{"formula": "melt-quenched amorphous InGaZnO4 (quench rate 3 K/ps)", "case": "Zn atom (bonded to 4 O; 3.54 Å from the defect) at an O vacancy (charge +2; the missing O was bonded to 3 Ga; nearest metals Ga at 1.7 Å, Ga at 2.1 Å, Ga at 2.7 Å, Ga at 2.7 Å and In at 3.3 Å)", "xc": "r²SCAN", "remark": "such values missed their lab check; a learned potential made the glass; includes a lasting rearrangement of the glass", "C_Q(⁶⁷Zn) [MHz]": -13.3, "quadrupolar asymmetry": 0.63}